| Compound | Method | Remark | Result |
|---|---|---|---|
| reaction Mo((CH3)3CN)2(N(CH3)2)2* → Mo((CH3)3CN)2(N(CH3)2)* + N(CH3)2* on Mo(321) | harmonic transition-state theory on optB88-vdW//rev-vdW-DF2 | the same calculation in rev-vdW-DF2 missed its lab check on barriers | log10 k_fwd (s⁻¹) at 200 °C 8.9; log10 k_fwd (s⁻¹) at 300 °C 9.3; log10 k_fwd (s⁻¹) at 400 °C 9.7; log₁₀(k_−1/s⁻¹), reverse step, per site with θ = 1 for each reacting adsorbate, T = 300 °C -13.2; common logarithm of the reaction probability per molecule striking the surface from the gas at 300 °C 0.0 |
| the reaction CH3CH* → CH3C* + H* on Ru(0001) | harmonic transition-state theory on RPBE//rev-vdW-DF2 | - | log10 k_fwd (s⁻¹) at 200 °C 13.0; log10 k_fwd (s⁻¹) at 300 °C 13.1; log10 k_fwd (s⁻¹) at 400 °C 13.1; log₁₀(k_−1/s⁻¹), reverse step, per site with θ = 1 for each reacting adsorbate, T = 300 °C 6.1 |